{"compound": "HgHSF", "space_group": "P21/m, no. 11", "method": "HSE06+D3", "computed direct gap E_g^dir [eV]": 3.80, "computed E_gap with SO coupling [eV]": 3.82, "density [g/cc]": 5.57, "formation energy with respect to competing phases [meV per atom]": 70}
{"compound": "SrYSc4Ga2Si2S2", "space_group": "Cmcm, no. 63", "method": "r²SCAN", "bulk modulus K [GPa]": 76}
{"compound": "YMg4Cu", "space_group": "Cmmm, no. 65", "method": "r²SCAN", "formation energy per atom [eV/atom]": -0.1}
{"compound": "In3Te2", "space_group": "P-3m1, no. 164", "method": "r²SCAN+rVV10", "density [g/cc]": 6.55, "formation energy with respect to competing phases [meV per atom]": 48, "atomization energy per atom [eV/atom]": 2.89, "DOS(E_F) [per eV per atom]": 0.30}
{"compound": "ZnTa4S8", "space_group": "P63/mmc, no. 194", "method": "r²SCAN", "magnetic moment per atom [μB per atom]": 0.0}
{"compound": "TaNbC2", "space_group": "I41/amd, no. 141", "method": "r²SCAN", "magnetic moment per atom [μB per atom]": 0.0}
{"compound": "AcNiF6", "space_group": "P-1", "method": "r²SCAN+U", "density [g/cc]": 6.72, "formation energy with respect to competing phases [meV per atom]": -7}
{"compound": "TlSc3S5", "space_group": "Pnma, no. 62", "method": "r²SCAN+rVV10", "density [g/cc]": 4.06, "formation energy with respect to competing phases [meV per atom]": 0, "atomization energy per atom [eV/atom]": 5.32}
{"compound": "Li3SiSe4", "space_group": "P-1, no. 2", "method": "the study of doping limits (r²SCAN+rVV10, against HSE06's band edges)", "p-type pinning energy relative to the VBM [eV]": 0.35}
{"compound": "BaSrBiInSeS4", "space_group": "Cmc21, no. 36", "method": "HSE06", "computed band-gap energy [eV]": 2.4}
{"compound": "KNb2N3", "space_group": "R-3m, no. 166", "method": "r²SCAN", "formation energy per atom [eV/atom]": -0.9}
{"compound": "Na2PSe2S", "space_group": "C2/m, no. 12", "method": "r²SCAN+rVV10", "density [g/cc]": 3.05, "formation energy with respect to competing phases [meV per atom]": 4, "atomization energy per atom [eV/atom]": 3.28}